Cr5FrSe8 (C2/m, monoclinic) by r2SCAN meta-GGA → E_hull 0.0 meV per atom, ρ 5.84 g/cm^3, E_form (SOC) -0.952 eV/atom